Simulation summary

HSE06 predicts that RbHIBr (space group No. 160) has a calculated lowest direct bandgap of 5.16 eV. r²SCAN+rVV10 predicts that Ga2Cu4CaSr (space group No. 166) has a volume of 19.5 Å3/atom. PBEsol gives BiFrF6 (space group No. 148) a theoretical density of 5.61 g/cm³. r²SCAN+rVV10 gives HfBa2CsS4Cl (space group No. 140) (remark: with a line 97% as strong at 141 cm⁻¹) a wavenumber of the most intense Raman band in the 120–400 cm⁻¹ region of 194 cm^-1. r2SCAN gives C14 Laves phase Re2Y an E_form of -0.23 eV per atom. Measurements on Re2Y (P63/mmc) find a formation enthalpy of -32.45 kcal/mol (298 K). HSE06 gives HfPbO3 (space group No. 38) an E_form of -2.56 eV per atom. r²SCAN+rVV10 predicts that LaLiGeS4 (space group No. 40) has a volume of 22.3 Å3/atom. r2SCAN predicts that CuAsP (space group No. 14) has a static ε_r of 17.7. PBEsol gives IrPtBa2N2 (space group No. 47) an electron-phonon resistivity ρ_e-ph at 300 K in the lowest-resistivity direction (SOC included) of 3.93 μΩ-cm, a ρ_max/ρ_min over crystal directions (SOC included) of 20.86, a phonon-limited resistivity at 77 K from the Ziman formula, including spin-orbit coupling of 0.90 μΩ-cm, a temperature coefficient of resistivity (TCR) due to electron-phonon scattering at 300 K, including spin-orbit interaction of 0.436 % per K, a Drude electron collision time at 300 K with spin-orbit effects included of 42.6 fs and an unscreened plasma energy ħω_p (PBEsol, spin-orbit interaction included) of 4.40 eV. r²SCAN+D4 gives Mo3CuTe3I (space group No. 2) a volume of 24.3 Å3/atom. r2SCAN predicts that PbPtRh3Sb3 (space group No. 156) has a magnetization M of 0.00 Bohr magnetons per atom. r²SCAN, from the Fermi surface predicts that NiP (space group No. 61) has an average plasma frequency ω_p of 2.56 eV.